We ran r²SCAN+rVV10 on an MFM capacitor at V = 0 (film: Pca21 Hf₀.₅Zr₀.₅O₂ (001), both electrodes: TiN (111) with Ti termination) (8 cation planes thick, ordered alloy, rock-salt TiN strained to fit the film, abrupt single-domain model, polarization counted from cubic fluorite, with 1/2 O removed and 1/2 N added for each outermost cation at its top interface, polarized away from the top interface, at the interface that the polarization points toward) (remark: not checked against measurements; the film became distorted at an interface; the film reconstructed here) and found that its areal number density of film Zr to electrode Ti contacts is 13.9 per nm², its shortest distance from a film zirconium atom to an electrode titanium atom is 2.87 Å and its mean interfacial bond length between film Zr and electrode Ti is 3.37 Å.